- Ni2SeO (space group P4/mmm), P = 5 GPa: PBEsol (remark: doubtful) highest spin magnetic moment among all atomic sites 0.000 μB
- SnCoO2 (space group Pmmm): PBE highest spin magnetic moment among all atomic sites 2.158 μB
- Y-Fe-Cd compound Y5Fe5Cd (space group Cmcm): PBE highest spin magnetic moment among all atomic sites 1.750 μB
- VSSe, two-dimensional crystal, biaxially strained in plane by +0.5%: PW91 highest spin magnetic moment among all atomic sites 0.900 μB
- CsMnAs (cesium manganese arsenide) (space group P4/nmm): r2SCAN highest spin magnetic moment among all atomic sites 3.801 μB
- NaFeP2S7 (space group C2): PBE highest spin magnetic moment among all atomic sites 0.960 μB
- Sr2MnO4 (space group I4/mmm): PBE+U highest spin magnetic moment among all atomic sites 2.555 μB [lab value: ordered moment 2.42 μB (K2NiF4 type, for Mn, along c, neutron diffraction)]
- Fe-Co-In-Al compound Fe2Co4InAl (space group R-3m), biaxially strained by +2.4% in the (0001) plane: PBEsol highest spin magnetic moment among all atomic sites 2.764 μB, E_strained − E_unstrained 15.57 meV/atom, avg. in-plane stress (+ = tension) 8.659 GPa
- MnSnTa2O8 (space group C2/m), +1.6% biaxial strain in the (100) plane: PBEsol highest spin magnetic moment among all atomic sites 4.327 μB, E_strained − E_unstrained 2.415 meV/atom, avg. in-plane stress (+ = tension) 1.799 GPa
- Ag3VF8 (silver vanadium fluoride) (space group Cmcm): PBE+U highest spin magnetic moment among all atomic sites 0.960 μB
- KCoGe2O6 (space group C2/c): r2SCAN highest spin magnetic moment among all atomic sites 3.030 μB
- RbCoPBr (space group Cc): PBEsol highest spin magnetic moment among all atomic sites 1.529 μB